Compound; Symmetry; Theory; Atomic volume [Å^3/atom]
ordered Mg₀.₅Hg₀.₅S; Pmc2₁; DFT-r2SCAN; 24.3
Ga₂Sb₂Se₃Te₃; P2/m; r2SCAN+D3(BJ); 27.2
LaZn3O4; Pm-3n; SevenNet-0 (machine-learned potential); 13.0
PuRu₃C; Pm3̄m; PET-OMat-S (machine-learned potential); 14.4